According to r2SCAN+D4, Zn$_{2}$Cd$_{3}$Se$_{2}$Te$_{3}$ in Imm2, No. 44 (at a pressure of 2 GPa) (remark: doubtful) has a mean electronic dielectric constant ε$_{∞}$ of 7.263 and an orientationally averaged refractive index in the long-wavelength limit of 2.695.
According to DFT-PBEsol, KSePS in Cc, No. 9 has a mean electronic dielectric constant ε$_{∞}$ of 5.155 and an orientationally averaged refractive index in the long-wavelength limit of 2.270.
According to EV93, YAl$_{3}$N$_{4}$ in I-42m, No. 121 has a mean electronic dielectric constant ε$_{∞}$ of 5.403, an orientationally averaged refractive index in the long-wavelength limit of 2.324 and a signed birefringence (n$_{ε}$ − n$_{ω}$) of 0.013.
At the AK13 level, AlGe$_{3}$C$_{3}$N in Pm, No. 6 shows a mean electronic dielectric constant ε$_{∞}$ of 6.465 and an orientationally averaged refractive index in the long-wavelength limit of 2.543.
According to r2SCAN+D3(BJ), zinc metatitanate in Cmc2$_{1}$, No. 36 (+1.5% uniaxial deformation along [010]) has a mean electronic dielectric constant ε$_{∞}$ of 5.488 and an orientationally averaged refractive index in the long-wavelength limit of 2.343.
At the AK13 level, AgSbF6 in R-3 (at 6 GPa) shows a mean electronic dielectric constant ε$_{∞}$ of 2.329 and an orientationally averaged refractive index in the long-wavelength limit of 1.526.
According to AK13, sodium metaaluminate in I-42d, No. 122 (in the unit cell of NaGaO$_{2}$) has a mean electronic dielectric constant ε$_{∞}$ of 2.264, an orientationally averaged refractive index in the long-wavelength limit of 1.505 and a signed birefringence (n$_{ε}$ − n$_{ω}$) of 0.008. In experiments on unstrained NaAlO2 (Pna21), the refractive index is 1.566 (at 589 nm).
According to DFT-PBEsol, monoclinic barium plumbate perovskite (in the unit cell of SrPbO$_{3}$) (remark: doubtful) has a mean electronic dielectric constant ε$_{∞}$ of 5.290 and an orientationally averaged refractive index in the long-wavelength limit of 2.300.
At the r2SCAN+D3(BJ)-ATM level, Ba$_{2}$SrTiSn$_{2}$O$_{9}$ in P-3m1, No. 164 shows a mean electronic dielectric constant ε$_{∞}$ of 4.530, an orientationally averaged refractive index in the long-wavelength limit of 2.128 and a signed birefringence (n$_{ε}$ − n$_{ω}$) of -0.015.
According to DFT-PBEsol, LaGaSe2 in P21 (remark: doubtful) has a mean electronic dielectric constant ε$_{∞}$ of 15.20 and an orientationally averaged refractive index in the long-wavelength limit of 3.898.
According to DFT (r2SCAN), Pd2P4S11O in P2 has a mean electronic dielectric constant ε$_{∞}$ of 6.879 and an orientationally averaged refractive index in the long-wavelength limit of 2.623.
At the EV93 level, MgGeSnS$_{3}$ in P3m1, No. 156 (remark: doubtful) shows a mean electronic dielectric constant ε$_{∞}$ of 12.66 and an orientationally averaged refractive index in the long-wavelength limit of 3.559.